According to DFT-PBE, InGa6AlN8 in P-42m has a unit-cell parameter a of 4.593 Å, a lattice parameter c of 9.169 Å, a volumetric mass density of 5.771 g cm⁻³, an average nearest-neighbor distance of 1.964 Å, a minimum distance from N to its nearest neighbors of 1.909 Å and a longest N bond length in the first coordination shell of 2.134 Å.
According to DFT (LDA), B20 manganese monosilicide in P213 has a unit-cell parameter a of 4.435 Å, a volumetric mass density of 6.323 g cm⁻³, an average nearest-neighbor distance of 2.244 Å, a minimum distance from Mn to its nearest neighbors of 2.244 Å and a longest Mn bond length in the first coordination shell of 2.720 Å. When it is measured, a = 4.56 Å and the density is 5.9 g/cm³ (288 K).
At the DFT-PBEsol level, Hf3Zr2O10 in R-3m (biaxially strained by +4.5% in the (10-10) plane) shows a unit-cell parameter a of 3.487 Å, a lattice parameter c of 45.61 Å, a volumetric mass density of 8.741 g cm⁻³, an average nearest-neighbor distance of 2.124 Å, a minimum distance from O to its nearest neighbors of 2.117 Å and a longest O bond length in the first coordination shell of 2.288 Å.
According to DFT-PBEsol, PZT 50/50 in P4mm (biaxially strained by +2.4% in the (001) plane) has a unit-cell parameter a of 4.085 Å, a lattice parameter c of 8.174 Å, a volumetric mass density of 7.908 g cm⁻³, an average nearest-neighbor distance of 2.083 Å, a minimum distance from Ti to its nearest neighbors of 1.777 Å and a longest Ti bond length in the first coordination shell of 1.777 Å.